Within RPBE on r²SCAN geometries, vacancy-assisted Hf migration in ZrB2 [No. 191] (substitutional on the Zr site, paired with V_Zr) (remark: not checked against measurements; may not be converged with the cell's size) is found to have a solute–vacancy binding energy (positive = attractive) of 0.03 eV.
Within optB86b-vdW on r²SCAN geometries, vacancy-assisted La migration in NbC [No. 225] (substitutional on the Nb site, paired with V_Nb) (remark: not checked against measurements; may not be converged with the cell's size; the host rearranges differently round the pair and the lone vacancy; in the lowest pair an atom of C has filled the Nb vacancy and left its own site empty) is found to have a solute–vacancy binding energy (positive = attractive) of 0.66 eV.
Within RPBE on r²SCAN geometries, Mg migration by the vacancy mechanism in Ni2Al3 [P-3m1] (starting from Mg on Ni's site and a vacancy of Ni, whose lowest pair has Mg moved to Al's site) (remark: not checked against measurements; the host rearranges differently round the pair and the lone vacancy) is found to have a solute–vacancy binding energy (positive = attractive) of 0.49 eV.
Within RPBE on r²SCAN geometries, vacancy-assisted Cd migration in TaN [No. 187] (substitutional on the N site, paired with V_N) (remark: not checked against measurements; may not be converged with the cell's size; a structure wasn't relaxed in its final electronic state; the host rearranges differently round the pair and the lone vacancy) is found to have a solute–vacancy binding energy (positive = attractive) of 0.90 eV.
Os migration by the vacancy mechanism in Mo2C [Pbcn] (on Mo's site, paired with a vacancy of Mo, axes a < c < b) was studied in RPBE on r²SCAN geometries (remark: not checked against measurements), where its solute–vacancy binding energy (positive = attractive) equals 0.34 eV.